First-principles data

[AM05] AuScZn in P6̄2m, No. 189 (remark: doubtful: it includes the strain energy of another functional's geometry): energy of formation = -0.62 eV/atom
[r²SCAN+SOC] La₅Mg₆Sr in Immm, No. 71 (remark: doubtful: it includes the strain energy of another functional's geometry): energy of formation = -0.10 eV/atom
[LDA] Ir₃Mo₂Si₄ in Imm2, No. 44 (remark: doubtful: it includes the strain energy of another functional's geometry): energy of formation = -0.39 eV/atom
[r²SCAN+D3(BJ)+SOC] CaRhBi2 in P4/nmm (remark: doubtful: it includes the strain energy of another functional's geometry): energy of formation = -0.53 eV/atom
[LDA] AgCa₆Pd₅ in Cmmm, No. 65 (remark: doubtful: it includes the strain energy of another functional's geometry): energy of formation = -0.63 eV/atom
[rev-vdW-DF2] Hf2Zr3Se4Te6 in Cm, sheet, 1 layer (remark: doubtful: it includes the strain energy of another functional's geometry): energy of formation = -0.98 eV/atom
[MACE-MPA-0 (machine-learned potential)] AgAs₂Ce in P4/nmm, No. 129: energy of formation = -0.79 eV/atom
[HSE06] Ir₅NbV₂ in Amm2, No. 38: energy of formation = -0.60 eV/atom